Computed values

a fit to the RPA's screening (on r²SCAN's bands) predicts that NbO(PO4) (I-4m2) has a screening parameter of 1.37 Å⁻¹.

a fit to the RPA's screening (on r²SCAN's bands) gives AgPS4 (#2) a screening parameter of 1.17 Å⁻¹.

a fit to the RPA's screening (on r²SCAN's bands) predicts that BaCl2 (#141) has a screening parameter of 1.16 Å⁻¹.

a fit to the RPA's screening (on r²SCAN's bands) gives LiZnP (#216) a screening parameter of 1.25 Å⁻¹.

a fit to the RPA's screening (on r²SCAN's bands) gives KSbS2 (C2/c) a screening parameter of 1.17 Å⁻¹.

a fit to the RPA's screening (on r²SCAN's bands) predicts that Ba3Pb2(BO3)3Cl (#20) has a screening parameter of 1.31 Å⁻¹.

a fit to the RPA's screening (on r²SCAN's bands) predicts that LaMoN3 (#33) has a screening parameter of 1.43 Å⁻¹.

a fit to the RPA's screening (on r²SCAN's bands) predicts that S (I222) has a screening parameter of 1.21 Å⁻¹.